DFT results

| crystal | case | functional | remark | lg of the substrate-to-substrate uptake rate ratio, W(110) divided by Si3N4, T = 150 °C | lg of the substrate-to-substrate uptake rate ratio, W(110) divided by Si3N4, T = 250 °C | lg of the substrate-to-substrate uptake rate ratio, W(110) divided by Si3N4, T = 350 °C |
|---|---|---|---|---|---|---|
| bare W(110) versus amorphous Si3N4 with surface densities of 4.3 nm⁻² NH2 and 4.3 nm⁻² NH | initial uptake of HfCl4 with no inhibitor, precursor at 10 Pa | transition-state theory on r2SCAN+rVV10 (no better than guessing on published processes) | this method missed its lab check on sticking probabilities; first steps on ideal surfaces, not a film's selectivity; one patch of a glass that a learned potential made; the slab has a lower form; this approach missed its lab check on selectivity; uptake on Si3N4 may be too high; uptake on W(110) may be too high | 0.0 | 0.0 | 0.0 |